RuAuAl<sub>2</sub> (Cmmm) was studied in r²SCAN, where its unscreened Drude ħω_p equals 5.89 eV, its minimum Drude plasma frequency over polarization directions equals 4.75 eV, its lowest plasmon frequency equals 20.30 eV, its −ε<sub>1</sub>/ε<sub>2</sub> at 633 nm equals 0.36, its solar absorptance at zero transmittance equals 43 % and its visible transmittance T<sub>vis</sub> at a film thickness of 10 nm equals 45 %. CaBiCuS3 (P21/m) was studied in r2SCAN shifted to the HSE06 gap+SOC, where its zero-frequency electronic refractive index equals 2.93, its high-frequency dielectric constant ε<sub>∞</sub> equals 8.56, its index of refraction n for 589 nm light equals 3.42, its Δn(λ → ∞) equals 0.165, its 589 nm birefringence equals 0.350 and its direct absorption onset at α = 1 μm⁻¹ equals 1.59 eV.